DFT results

We ran BEEF-vdW on a Re dopant on a Sb site (Re_Sb) (next to 6 Se) in Sb2Se2Te (space group R3m) (Re doping level: 25%) (remark: doubtful) and found that its cell spin magnetic moment is 0.157 Bohr magnetons and its largest on-site spin moment is 0.127 Bohr magnetons. When a (100) slab of Pr2Pt2In (thickness ≈ 8 Å) is calculated with PBEsol, the N(E) within ~0.2 eV of EF is 2.994 states/eV per atom, the spin polarization around the Fermi energy is 80.26 % and the largest on-site spin moment is 2.209 Bohr magnetons.